Computed values

Q: What does transition-state theory on r2SCAN+rVV10 give for the reaction InMe3 → InMe2* + Me* (InMe3 = trimethylindium) at a full inhibitor layer of (dimethylamino)trimethylsilane (bound by SiMe3(NMe2) → SiC5H14N* + ½ H2; 2.0 per nm²), less one molecule per cell, on clean Mo(110) (10 Pa gas pressure, 1.54 nm² cell) (remark: not checked against measurements; an upper limit; with estimated vibrations)?
A: The log10 of the reactive sticking coefficient at 250 °C is 0.0.

Task: estimate the r2SCAN+rVV10 result for the band of the umbrella of CH3 bonded to C (one mode per cell) at the reacting site after the step O-H* + Si(nPr)Cl3 → O-Si(nPr)Cl2* + HCl on α-cristobalite SiO2(101) surface with 4.9 single silanol groups per nm² (1.6 nm² surface cell) (remark: such values missed their lab check in r2SCAN+rVV10; the product may have lower forms).
Answer: band position (harmonic approximation) 1393 cm⁻¹

Task: estimate the HSE06-D3//r2SCAN+rVV10 result for pyridine adsorbed on bare hexagonal La2O3(0001) (associative (non-dissociative) adsorption at 0.83 nm⁻²).
Answer: adsorption energy (negative if bound) -0.96 eV

Q: What does RPBE//rev-vdW-DF2 give for surface-bound C6H6 on the (110) facet of tungsten (supercell area of 1.78 nm²) (remark: not checked against measurements; a forced packing, past saturation)?
A: The adsorption energy per adsorbate averaged over the adlayer, 3.9 per square nanometre, negative if bound is 0.89 eV.

Task: estimate the HSE06 at r2SCAN's lattice result for a C_O-Ge_Al pair in alpha-Al2O3 in R-3c, #167 (C1-symmetric defect with net charge -1).
Answer: C–Ge bond length at the defect 1.772 Å

Q: What does scalar-relativistic CCSD(T) give for an isolated pair of neutral Cr and Ru atoms (lowest electronic state found, classical scattering by the repulsive part of the potential, by centre-of-mass energy) (remark: not checked against measurements; less sure, as one determinant describes the pair poorly)?
A: The cross section for momentum transfer at an energy of 100 eV is 3.58 Å², the cross section for momentum transfer at an energy of 300 eV is 2.34 Å², the cross section for momentum transfer at an energy of 1000 eV is 1.35 Å² and the cross section for momentum transfer at an energy of 3000 eV is 0.709 Å².

Task: estimate the r2SCAN ΔSCF on r2SCAN+rVV10 geometries result for a Cl atom (bonded to Ta, and to 2 Rh of the surface; one of 2 alike) of intact adsorbed TaCl5 on clean Rh(111) (at a coverage of 1.01/nm²) (remark: its lab check passed, but had no case like this).
Answer: Fermi-referenced Cl 2p3/2 XPS binding energy calibrated to a single measured peak 198.71 eV

Task: estimate the ωB97X-D3(BJ) result for the TS for the gas-phase reaction of HfCl4 with cyclo[OSiH2OSiH2OSiH2] to give Hf(OSiH2OSiH2OSiH2Cl)Cl3 (singlet path; second reactant: a molecular model of a siloxane ring of three Si; surface modeled: silica).
Answer: absolute value of the imaginary frequency 67 cm⁻¹ and Hirshfeld fragment charge (first reactant) 0.07 e

Task: estimate the DFT (r2SCAN) result for ordered Fe-for-Al substitution (1 per 8 Al sites) in AlN in P6_3mc, #186 (wurtzite-type, uncharged Al7FeN8 cell in space group P3m1, under pure shear stress along [-12-10] on (10-10), remaining stresses relaxed) (remark: not checked against measurements; earlier instabilities weren't tested).
Answer: τ_ideal (true shear stress, first peak) 18.3 GPa, engineering shear strain γm corresponding to the stress maximum 22.9 % and ideal shear strength change (τ_alloy − τ_host)/τ_host -8.0 %

Q: What does scalar-relativistic r2SCAN give for the N + Cu system (two neutral atoms in free space) (lowest-energy electronic solution found, vs. two non-interacting atoms) (remark: not checked against measurements)?
A: The interatomic potential at 0.4 Å is 814.5 eV, the interatomic potential at 0.45 Å is 569.7 eV, the interatomic potential at 0.5 Å is 401.1 eV, the interatomic potential at 0.6 Å is 208.5 eV, the interatomic potential at 0.7 Å is 115.8 eV and the interatomic potential at 0.8 Å is 67.33 eV.

Task: estimate the PBE0-D3(BJ)//ωB97X-D3(BJ) result for the gas-phase reaction WF6 + SiH3OH → W(OSiH3)F5 + HF (second reactant: a molecular model of a lone silanol, in its smallest model; surface modeled: silica) (remark: not checked against measurements).
Answer: enthalpy change of the reaction at 298 K -17.6 kJ mol⁻¹

Q: What does ωB97M-V/C-PCM//B3LYP-D4 give for the aqueous cleavage of the Si-O bond of Si(OH)3-OH by HF2⁻ with NH4⁺ (1 M pre-complexed etchant, +3 explicit H2O, associative route) (remark: this method missed its lab check)?
A: The Gibbs free energy of activation ΔG‡ at 25 °C for the greatest climb from the reactants or any previously reached minimum is 48.8 kJ mol⁻¹ and the common logarithm of the transition-state theory (TST) rate per bond per second with 1 molar pre-associated etchant at 25 °C is 4.2.

Q: What does r2SCAN molecular dynamics give for one impact of a neutral 25 eV H atom on clean Cu(111) (projectile launched perpendicular to the surface, aimed to miss one top-layer copper atom by 0.71 Å and another by 1.90 Å, 0 K target, depths taken from the highest host atom, negative above it) (remark: the total energy wasn't well conserved; one trajectory, not a mean; leaves out the loss to the electrons, which may be larger)?
A: The kinetic energy (KE) of the substrate atoms at a simulation time of 5.7 fs is 0.26 eV, the kinetic energy (KE) of the substrate atoms at a simulation time of 6.6 fs is 0.26 eV, the kinetic energy (KE) of the substrate atoms at a simulation time of 12 fs is 0.29 eV, the kinetic energy (KE) of the substrate atoms at a simulation time of 16.8 fs is 0.54 eV, the kinetic energy (KE) of the substrate atoms at a simulation time of 21.7 fs is 0.98 eV and the kinetic energy (KE) of the substrate atoms at a simulation time of 23.5 fs is 1.12 eV.

Q: What does ωB97M-V//ωB97X-D3(BJ) give for the capture of a free electron by vapor-phase NiCl2(PH3) with dissociation to NiCl2⁻ + PH3 (remark: not checked against measurements)?
A: The minimum energy thermochemically required for the reaction at 0 K is -2.19 eV.

Q: What does rev-vdW-DF2 give for NiCp adsorbed on Ni/Si-terminated NiSi(111)?
A: The closest Ni(ads)–Si(surf) contact is 2.29 Å, the shortest bond from adsorbate Ni to surface Ni is 2.62 Å, the max. Ni-C bond length (adsorbate) is 2.16 Å and the maximum C–C bond distance in the adsorbate is 1.44 Å.

Task: estimate the PBEsol + harmonic transition-state theory on rescaled r2SCAN geometries and vibrations result for O migration by the interstitial mechanism in TaN in P-6m2 (in the slowest direction, within the (001) plane) (remark: not checked against measurements; a lower path may have been missed; most of the impurity would be trapped at vacancies, so a measured diffusivity would be lower).
Answer: base-10 logarithm of the diffusivity D (m²/s) at 100 °C -65.2, base-10 logarithm of the diffusivity D (m²/s) at 400 °C -38.7, base-10 logarithm of the diffusivity D (m²/s) at 800 °C -26.3, activation energy for diffusion from the Arrhenius slope at 400 °C 4.42 eV and log₁₀[D₀/(m² s⁻¹)] at 400 °C -5.6

Task: estimate the HSE06 on r2SCAN+rVV10 geometries result for polar orthorhombic (Pca21) Hf0.5Zr0.5O2 with Y on 6.25% of the cation sites and compensating vacancies on 1.56% of the O sites ((111) film at +1% biaxial strain, one quasi-random Hf15Zr15Y2O63 cell, uniform polarization reversal with the polar and spacer layers swapping roles) (remark: not checked against measurements).
Answer: ferroelectric switching barrier 39.3 meV per formula unit

Task: estimate the r2SCAN+rVV10 result for CF2/α-MoO3(010) (clean surface) (associative (non-dissociative) adsorption at 0.77 nm⁻²) (remark: electrons probably enter the slab's conduction band, so it's sensitive to the cell and method).
Answer: net atoms-in-molecules (Bader) charge on the adsorbate 1.07 e and shift in the local vacuum level above the surface upon adsorption 0.05 eV

Task: estimate the PBEsol ΔSCF on r2SCAN+rVV10 geometries result for an O atom (in OH; bonded to H, and to Si of the surface) of reacted SiMe3(OH) (split into C3H9Si (on Si) and OH (on Si)) on bare Si(100), with buckled dimers (p(2×2)) (coverage 0.85 per nm²) (remark: its lab check passed, but had no case like this; other products may be lower).
Answer: oxygen 1s ionisation energy referred to the adsorbate-free surface's vacuum level after calibration against a single measured line 536.99 eV

Q: What does r2SCAN + Boltzmann transport give for C49 ZrSi2(110)-Si surface, clean and flat (termination with the outermost layer 0.52 Å above the (Zr) layer beneath it, primitive surface unit cell) (remark: this method missed its lab check on pure metals; a lower electronic state was found but not used)?
A: The diffusivity of surface scattering, 1 - p (0 if perfectly specular) is 0.709, the Δρ·d per surface, thick-film limit, averaged over current directions is 40.36 μΩ cm nm, the dρ/d(1/t) per surface in the thick-film limit, J ∥ [001] is 22.84 μΩ cm nm, the dρ/d(1/t) per surface in the thick-film limit, J ∥ [1-10] is 58.05 μΩ cm nm, the diffuse fraction (1 − p) for the unrelaxed atomic positions, 0 for mirror-like reflection is 0.686 and the surface-scattering contribution to the resistivity–thickness product per surface, thick-film limit, for fully diffuse scattering (p = 0) is 56.89 μΩ cm nm.

Q: What does LAK on r2SCAN geometries give for an O atom (bonded to 1 In, 1 Ga and 2 Zn; 3.78 Å from the defect) at interstitial H (charge +1; as a hydroxyl; nearest metals Ga at 2.3 Å, In at 2.6 Å, Ga at 2.6 Å, Zn at 2.7 Å and Ga at 2.9 Å) in InGaZnO4 in the amorphous phase (remark: such values missed their lab check; a learned potential made the glass)?
A: The ¹⁷O quadrupolar coupling constant C_Q is -2.64 MHz.

Q: What does HSE06-D3(BJ)//r2SCAN+rVV10 give for the etch step *NH + HBr(g) → Br (on 1 Si) + *NH-H (HBr splitting its H-Br bond; once the site has reacted with 1 HBr) on β-Si3N4(10-10) (clean surface) (cell area 1.32 nm²) (remark: not checked against measurements; a barrierless path may exist)?
A: The intrinsic activation barrier (referenced to the adsorbed reactants) is 0.07 eV and the barrier height relative to the separated reactants is -0.47 eV.

Q: What does RPBE//r2SCAN+rVV10 give for the reaction Al* + 3 F* + 3 Hhfac(g) → Al vacancy + Al(hfac)3(g) + 3 HF(g) at a top Al atom (originally bonded to 5 F) on α-AlF3 (11-20) (1.39 nm² supercell) (remark: r2SCAN+rVV10 missed its lab check on which materials etch)?
A: The overall energy of reaction per atom etched is 1.78 eV.

Q: What does HSE06 on r2SCAN+rVV10 geometries give for a free-standing (100) slab of antipolar orthorhombic (Pbca) ZrO2 with 6 cation layers (orientation given in the axes of a 10.1 × 5.3 × 5.1 Å cell, both faces clean) (remark: not checked against measurements; the k-mesh can miss a band edge)?
A: The bulk-referenced electron affinity (average of the two surfaces) is 3.05 eV.